Simulation summary

[PBEsol] Cs₃Ag₃P₂ (R3̄m, no. 166): bulk modulus = 24 GPa
[PBEsol] CdRhPdZn (F-43m): bulk modulus = 166 GPa
[PBEsol] HfZr₂C₂ (R3̄m, no. 166): bulk modulus = 153 GPa
[MACE-MPA-0 (machine-learned potential)] PbB₂SiO₆ (R3̄, no. 148): bulk modulus = 143 GPa
[PET-OMat-S (machine-learned potential)] V₂Mn₃ (I4/mmm, no. 139): bulk modulus = 193 GPa
[PET-MAD-S 1.6+D3(BJ) (machine-learned potential)] Al5PAs3Sb (Imm2): bulk modulus = 68 GPa
[PBEsol] Ca₃Al₄Sn₂ (P6̄2m, no. 189): bulk modulus = 53 GPa
[PBEsol] ZnHgTi₂O₆ (R3, no. 146): bulk modulus = 164 GPa
[MACE-MPA-0 (machine-learned potential)] Ru₃RhAl₄ (Pmmm, no. 47): bulk modulus = 198 GPa
[r2SCAN] LaCuOS (P4/nmm, no. 129): bulk modulus = 90 GPa
[PBEsol] WCu5 (R32): bulk modulus = 193 GPa
[MACE-MPA-0 (machine-learned potential)] W₄NiGaC₂ (P6̄m2, no. 187): bulk modulus = 258 GPa
[rVV10] Ca3Sb2S4Te2 (R-3m): bulk modulus = 43 GPa
[PBEsol] PtCuAl₄ (R3̄m, no. 166): bulk modulus = 119 GPa
[PBEsol] Ti₂HfZn₃ (P4/mmm, no. 123): bulk modulus = 127 GPa
[MACE-MPA-0 (machine-learned potential)] NaTlTeSe4 (Cm): bulk modulus = 17 GPa
[PBEsol] InAlB₂SbP₃ (Pmm2, no. 25): bulk modulus = 91 GPa
[r2SCAN] Co₅Al₄Ge (P4/mmm, no. 123): bulk modulus = 184 GPa
[HISS] Ba₂Zn₄Al₂SiGe (Amm2, no. 38): bulk modulus = 58 GPa
[PBEsol] Ta4RhAu3 (I4/mmm): bulk modulus = 230 GPa
[HSE06] La₂AgMg (Amm2, no. 38): bulk modulus = 34 GPa
[HSE06] BaCaZn₂Ge₂ (P3̄m1, no. 164): bulk modulus = 48 GPa
[PBEsol] ordered Mg₀.₆Hg₀.₄Se (I4̄m2, no. 119): bulk modulus = 49 GPa
[SevenNet-l3i5 (machine-learned potential)] Rb₂NaZrOF₅ (I4mm, no. 107): bulk modulus = 35 GPa